DFT results

amorphous HfO2 with 6.7 OH per nm², surface Hf atom (bonded to 6 O, and to F of the adsorbate; 1.8 Å below the adsorbate-free surface's top heavy atom) beside intact adsorbed TiF4, coverage 0.84 per nm² / r2SCAN on r2SCAN+rVV10 geometries (remark: one small patch, and a learned potential made the glass; partly dissociated, with a bond stretched by over 18%; a bond of the surface opens) / atoms-in-molecules (AIM) charge on Hf in the ground state 2.68 e / atoms-in-molecules (AIM) charge on Hf with the core vacancy present and its charge counted 2.84 e